DFT (PBE) run on ordered Hg0.5Zn0.5Se [R3m, #160] (remark: without LO-TO splitting) finished: highest zone-center phonon = 202 cm⁻¹
MACE-MPA-0 (machine-learned potential) run on CSiO4 [P-6m2] (remark: without LO-TO splitting) finished: highest zone-center phonon = 1308 cm⁻¹
SevenNet-0 (machine-learned potential) run on Ag2SeBr6 [Fm-3m, #225] (remark: without LO-TO splitting) finished: highest zone-center phonon = 170 cm⁻¹
DFT (PBEsol) run on Ru3Sb [Pmmn, #59] (remark: without LO-TO splitting) finished: highest zone-center phonon = 239 cm⁻¹
MEAM (force field) run on CoFeNi2 [Pmm2, #25] (remark: without LO-TO splitting) finished: highest zone-center phonon = 313 cm⁻¹
PET-OMat-S+D3(BJ) (machine-learned potential) run on In3GaSe4 [Cm] (remark: without LO-TO splitting) finished: highest zone-center phonon = 250 cm⁻¹
DFT (LDA) run on IrTiSr2O6 [P4/mmm, #123] (remark: without LO-TO splitting) finished: highest zone-center phonon = 829 cm⁻¹
PET-OMat-S (machine-learned potential) run on LiK2Te3 [Cmcm, #63] (remark: without LO-TO splitting) finished: highest zone-center phonon = 194 cm⁻¹